Simulation summary

| Crystal | System | Functional | Remark | Result |
|---|---|---|---|---|
| isolated slab with 5 metal-atom layers built from bulk P21/c Hf0.5Zr0.5O2 in the (111) orientation | Hf/Zr alternating plane by plane, after adsorption of 3 NH3 per side per 49 Å² cell | r2SCAN+rVV10 | not checked against measurements; sensitive to the arrangement of H | mean bond length of NH2 bound to 1 cation (at the face with the higher vacuum level) 2.24 Å; mean Bader charge of NH2 bound to 1 cation (at the face with the higher vacuum level) -0.66 e; mean bond length of NH3 bound to 1 cation (at the face with the higher vacuum level) 2.38 Å; mean Bader charge of NH3 bound to 1 cation (at the face with the higher vacuum level) 0.05 e; mean bond length of O bound to 2 cations (at the face with the higher vacuum level) 2.03 Å; mean Bader charge of O bound to 2 cations (at the face with the higher vacuum level) -1.30 e |
| a free-standing (10-10) film of 6 cation layers cut from wurtzite (P63mc) ZnO | 2×1 cell, with 2 NH3 taken up on each face per 34 Å² cell | r2SCAN+rVV10 | not checked against measurements | mean bond length of NH2 bound to 1 cation (at the surface) 1.94 Å; mean Bader charge of NH2 bound to 1 cation (at the surface) -0.61 e; mean bond length of NH3 bound to 1 cation (at the surface) 2.04 Å; mean Bader charge of NH3 bound to 1 cation (at the surface) 0.08 e; mean bond length of O bound to 3 cations (at the surface) 1.92 Å; mean Bader charge of O bound to 3 cations (at the surface) -1.26 e |